formula  symmetry  case  method  remark  result
rubidium chlorochromate (RbCrO3Cl)  P21/c  (001)-oriented surface, O termination above O, from the bulk band edges  HSE06  -  conduction band minimum below the vacuum level 4.13 eV
AgPuI4  P2/m  -  HSE06  -  calculated monolayer bandgap E_g 2.23 eV
NbMnSi  P-62m  (11-21) surface, ending in MnSi over Nb  r2SCAN  -  E_vac − E_F 4.34 eV
CaBi6V4O20  P-1  -  r2SCAN  -  E above hull 0.0 meV atom⁻¹; cohesive energy E_c 5.05 eV atom⁻¹; density 6.64 g/cm3; formation energy with SOC -2.010 eV atom⁻¹
inverse spinel magnesium gallium oxide  Imma  point defect Mg_Ga, at (0, 0, 0), Wyckoff 4a  r2SCAN with HSE06 band edges  further charges may be stable  emission bandwidth at 300 K for electron capture by a center of charge 0 0.69 eV
CaGa4O7  C2/c  (111)-oriented surface, O termination above Ca, Ga and O  r2SCAN  -  O surface-atom displacement along the outward normal, referenced to the slab center -1.17 Å
Mg30CdZnO32  P4/mmm  (100) surface, ending in Mg8O8 over Mg8O8 and Mg8O8 and, on the other side, ending in Mg6CdZnO8 over Mg8O8  r2SCAN  -  mean surface energy γ 0.99 J/m²; energy of the lowest unoccupied surface state below the CBM 1.37 eV; mean direction-averaged surface stress (tensile positive) 3.6 N/m
alumotantite (aluminum orthotantalate)  -  point defect Ta_i  HSE06  further charges may be stable  acceptor ionization energy (0/-) 4.12 eV; trap depth E_c − E_t (0/-) 0.84 eV
pyrite-type manganese ditelluride  -  (210)-oriented surface, half a layer of Mn termination above Te  r2SCAN+rVV10  -  on-site magnetic moment μ of the outermost Mn atoms 4.13 Bohr magnetons
Ru2O5  C2/c  -  r2SCAN  -  d_NN(Ru–O) 1.84 Å
CsV(SO4)2  P-3  (10-10)-oriented surface, O termination above SO, from the bulk band edges  r2SCAN+U  -  ionization energy 6.75 eV
wurtzite beryllium monoxide  P63mc  (H_i + V_O) complex  r2SCAN  the atom fills the vacancy  trap level E_t − E_v (3+/+) 0.62 eV; trap level E_t − E_v (+/-) 6.32 eV
Ag2CuPS4  I-4  point defect V_Ag[0], Ag-rich chemical potential, lattice site 2c, frac. coords. [0, 0.5, 0.25]  r2SCAN  -  ΔE_f without atomic relaxation 0.65 eV
EuPt2  Fd-3m  (110)-oriented surface, EuPt termination above Pt  r2SCAN  -  E_vac − E_F 2.97 eV
NdFe2Si2  I4/mmm  (101) surface, ending in half a plane of Nd over Fe  r2SCAN  -  Nd surface-atom displacement along the outward normal, referenced to the slab center -0.20 Å
BaNd2CoO5  Immm  (013) surface, ending in O over O and Nd, from the bulk band edges  r2SCAN+U  4f levels left out  conduction band minimum below the vacuum level 1.76 eV
Ga2Al4O9  P-3c1  (10-11)-oriented surface, 3 O termination above GaAl2  r2SCAN  -  O surface-atom displacement along the outward normal, referenced to the slab center 0.13 Å
CrFeB  I4/mcm  random substitutional alloy  r2SCAN  -  energy of mixing 65.7 meV atom⁻¹; regular-solution interaction parameter 0.394 eV per shared site; net spin magnetization 0.71 Bohr magnetons per atom; density 7.15 g/cm3; V/V_Vegard − 1 0.0 %
ordered Mg0.5Zn0.5O  P3m1  point defect Cl_O, 1a site, fractional coordinates 0, 0, 0.61, growth limit where the defect forms most readily  r2SCAN with HSE06 band edges  -  midgap formation energy -0.09 eV
OsOCl2  Immm  -  HSE06  -  calculated monolayer bandgap E_g 1.96 eV
ordered zinc-blende In0.5Ga0.5As  -  migration of the Zn interstitial, charge state +2  r2SCAN  -  energy barrier for migration within the (0 0 1) plane 0.72 eV; upper-bound estimate of the three-dimensional migration energy barrier 0.78 eV
Tb3ONSe2  C2/m  point defect V_O  r2SCAN with HSE06 band edges  further charges may be stable  300 K emission peak width (FWHM) for capture of a VBM hole by the +1 charge state 0.48 eV
Ni7PtSi8  P-1  point defect V_Ni[0], Wyckoff 2i, x = 0.22, y = 0.91, z = 0.13, nickel-rich growth  r2SCAN  -  ΔE_f without atomic relaxation 2.12 eV; change in total magnetization 0.0 Bohr magnetons
Ba2MnPd3Sb4  P-4m2  (112)-oriented surface, PdSb termination above Ba2MnPdSb2  r2SCAN+rVV10  -  half the trace of the surface stress tensor (tensile positive) 0.3 N/m
AgBi2Se3Cl  P21/m  point defect O_Cl, growth conditions giving the lowest defect formation energy  r2SCAN+rVV10 with HSE06 band edges  -  midgap formation energy 1.34 eV
α-spodumene (LiAlSi2O6)  -  (110)-oriented surface, O termination above AlO  r2SCAN  -  calculated band gap at the surface 5.76 eV
wurtzite beryllium selenide  -  electron trapped by its own lattice distortion  r2SCAN  no self-trapped carrier was found  trapping energy 0.00 eV
SnGe7Te8  R3m  neutral Sn vacancy, Sn-rich  r2SCAN+rVV10  -  ΔE_f without atomic relaxation 0.53 eV; change in total magnetization 0.0 Bohr magnetons
hafnium(IV) silicate (HfSiO4)  I41/amd  point defect As_i  r2SCAN with HSE06 band edges  further charges may be stable  acceptor ionization energy (0/-) 4.19 eV; trap depth E_c − E_t (0/-) 3.06 eV; trap level E_t − E_v (-/3-) 5.00 eV; trap depth E_c − E_t (-/3-) 2.24 eV
MnP2S6  R3  -  r2SCAN+rVV10  -  M_tot (monolayer) 3 μB per formula unit; monolayer thickness t (top to bottom atomic plane) 3.13 Å; monolayer strain on release from the crystal 0.2 %; interlayer d-spacing of the bulk 6.36 Å; shortest interlayer contact distance d_min 3.72 Å
beta-platinous iodide  -  -  r2SCAN+rVV10  -  d_NN(Pt–I) 2.60 Å
zinc monoxide (ZnO)  -  (Si_Zn + In_Zn) complex  HSE06  shallow levels aren't counted  only stable defect charge 3 e